According to PBEsol, CaLaGaSn (space group Amm2) has a density of states within about 0.2 eV of the Fermi energy of 0.552 states/eV per atom, a mean magnitude of the group velocity on the Fermi surface of 3.042 10⁵ m/s, a Hill-averaged shear modulus G_H of 29.48 GPa, a Hill Young's modulus E_H of 74.29 GPa, a polycrystalline Poisson's ratio ν (Hill average) of 0.260 and an aggregate compressional wave velocity V_P of 4.112 km s⁻¹.
At the HSEsol level, hexagonal MgZnGe (space group P63/mmc) shows a density of states within about 0.2 eV of the Fermi energy of 0.110 states/eV per atom.